{"formula": "adsorbed NH3 on 4H-SiC(000-1):H with every surface C site bearing one H", "case": "coverage 1.02 per nm², intact", "xc": "r²SCAN+rVV10", "deformation energy of the surface [eV]": 0.00, "energy cost of distorting the adsorbate from its free geometry to its adsorbed geometry [eV]": 0.00, "interaction energy of adsorbate and substrate frozen in their adsorbed geometries [eV]": -0.14, "nonlocal correlation contribution to the adsorption energy (dispersion) [eV]": -0.08, "zero-point energy change upon adsorption (ΔZPE) [eV]": 0.03, "highest adsorbate harmonic frequency [cm^-1]": 3584}
{"formula": "Si/Ti-terminated C54-TiSi2(131) with one Ti atom at 4.6 Å depth replaced by B", "case": "axes a < b < c, B relaxes off the site", "xc": "rev-vdW-DF2", "remark": "metastable, as the impurity lies lower away from the site", "Δz of B from the topmost clean-surface atoms (positive outward) [angstrom]": -3.44, "shift of B from its lattice site [angstrom]": 1.36, "distance from the boron atom to its nearest silicon neighbor [angstrom]": 2.03, "q_Bader(B) [e]": -0.93, "Δr_max (host atoms) [angstrom]": 0.55}
{"formula": "gas-phase reaction Ir(acac)(cod) → Ir(cod) + acac", "case": "acac: acetylacetonato, cod: 1,5-cyclooctadiene", "xc": "PBE0-D3(BJ)", "d(Ir-O) to the leaving ligand in the reactant [angstrom]": 2.039, "total WMBO to the leaving ligand": 0.74, "Bader fragment charge of the leaving ligand before dissociation [e]": -0.61, "electronic dissociation energy to unrelaxed fragments [kJ mol⁻¹]": 577}
{"formula": "CH3CH2CH3 on Rh(111)", "xc": "detailed balance with unit sticking on r²SCAN+rVV10//rev-vdW-DF2", "remark": "the same calculation in rev-vdW-DF2 missed its lab check on binding energies; the slab's lower magnetic state isn't used", "common logarithm of the desorption rate coefficient k_des in s⁻¹ at 200 °C": 9.3, "common logarithm of the desorption rate coefficient k_des in s⁻¹ at 300 °C": 10.3, "common logarithm of the desorption rate coefficient k_des in s⁻¹ at 400 °C": 10.9}
{"formula": "hydroxyl-terminated α-Al2O3(0001), 15.3 bridging OH per nm²", "case": "reaction O-H* + O-HfCl3* → (O)2HfCl2* + HCl (later ligand exchange; following O-H* + HfCl4 → O-HfCl3* + HCl; the grafted Hf is bonded to one O and two OH of the surface), 1.37 nm² cell", "xc": "rev-vdW-DF2//r²SCAN+rVV10", "remark": "not checked against measurements", "ΔE to the non-interacting products (reaction energy) [eV]": 2.01, "ΔEr at the best site identified, products at infinite separation [eV]": 1.70, "energy change of reaction up to the adsorbed products [eV]": 1.40, "desorption energy E_des (gaseous product) [eV]": 0.61}
{"formula": "amorphous HfO2 with 6.7 OH per nm²", "case": "reaction FC6H4NH2 → FC6H4NH2* (which only swaps a proton with the surface), 1.19 nm² cell, gas at 10 Pa", "xc": "transition-state theory on HSE06-D3(BJ)//r²SCAN+rVV10", "remark": "r2SCAN+rVV10 missed its lab check on sticking probabilities; a lower path may exist; one patch of a glass that a learned potential made; the saddle may be that of another motion; the step only swaps a proton, and leaves the molecule whole", "Arrhenius parameter Ea for the rate constant from the adsorbed state at 250 °C [eV]": 1.14, "log10 of the first-order rate constant for reaction of the adsorbed species, in s⁻¹, at 250 °C": 2.1, "log10 of the site-normalized forward reaction rate in s⁻¹ at 250 °C, treating the reaction as irreversible": 1.5}
{"formula": "amorphous phase of InGaZnO4 (3 K/ps quench)", "case": "H atom (neighbours In at 1.73 Å (which has 4 O); nearest O at 2.50 and 2.82 Å) at an O vacancy holding two H (charge 0; as two H on metals; the missing O was bonded to 1 In, 1 Ga and 1 Zn; nearest metals Zn at 2.1 Å, In at 2.1 Å, Zn at 2.7 Å, Ga at 3.0 Å and Ga at 3.1 Å)", "xc": "LAK on r²SCAN geometries", "remark": "such values missed their lab check, which had only other elements; a learned potential made the glass", "²H NMR quadrupolar coupling parameter C_Q [MHz]": 0.062, "EFG asymmetry parameter η": 0.02}
{"formula": "TiN(001)/a-Al2O3/TiN(001) stack", "case": "Al atom (bonded to 5 O at 1.80 to 2.06 Å and 1 N at 2.06 Å; 2.1 Å into the amorphous Al2O3 from the electrode's outer plane) in a stack", "xc": "PBEsol ΔSCF on r²SCAN geometries", "remark": "atoms' shifts narrowly missed their lab check; one small model of the interface; the stack has a lower, rebuilt form; the shift's zero is unsure by a few tenths of an eV; the frozen core made Al's shifts 12% off in test molecules", "Al 2p core-level shift with respect to the mean binding energy in a-Al2O3 3–5.5 Å from the metal [eV]": -0.91, "initial-state term of ΔEB(Al 2p) relative to the mean EB at 3–5.5 Å from the metal in the a-Al2O3 [eV]": -0.53, "final-state term of ΔEB(Al 2p) relative to the mean line 3–5.5 Å from the metal in a-Al2O3 [eV]": -0.38}
{"formula": "In-Ga-O in the amorphous phase (In:Ga at. ratio 1:5)", "case": "O atom (bonded to 3 In and 1 Ga; to 2 In and 1 Ga without the defect; 2.48 Å from the defect) at interstitial H (charge -1; as H on metal; nearest metals Ga at 1.6 Å, In at 2.5 Å, Ga at 3.0 Å, Ga at 3.2 Å and Ga at 3.5 Å)", "xc": "HSE06 on r²SCAN geometries", "remark": "such values missed their lab check; a learned potential made the glass; usually not the lowest form at this charge", "oxygen-17 quadrupolar coupling C_Q [MHz]": 1.53}
{"formula": "an O vacancy in amorphous In-Ga oxide (In:Ga = 2:1)", "case": "mean over samples", "xc": "DD-PBE0 + transition-state theory with r²SCAN prefactors", "remark": "a learned potential made the glass; not checked against measurements", "log10 of the defect diffusivity in cm²/s, charge +2, 100 °C": -19.0, "log10 of the defect diffusivity in cm²/s, charge +2, 200 °C": -15.2, "log10 of the defect diffusivity in cm²/s, charge +2, 300 °C": -12.7, "log10 of the defect diffusivity in cm²/s, charge +2, 400 °C": -11.0}
{"formula": "an O vacancy near the interface of Al2SiO5 on GaN(0001)", "case": "0.8 Å into the amorphous Al2SiO5 from interface 1, the Ga face, (0001), of GaN against Al2SiO5, total charge +1, reaction: H in the O vacancy → the vacancy + H on a nearby anion", "xc": "DFT-HSE06", "remark": "one path at one site in one model; the products have a lower arrangement; not checked against measurements", "reverse barrier [eV]": 1.20, "EFS − EIS [eV]": 1.40}
{"formula": "initially bare ZrO2(-111) (monoclinic phase), 0.8 O/nm² exchanged, 2 Cl in for every O out", "case": "1.33 nm² cell", "xc": "RPBE//r²SCAN+rVV10", "E_vac(modified) − E_vac(unmodified), each relative to the potential deep in the slab [eV]": 0.40}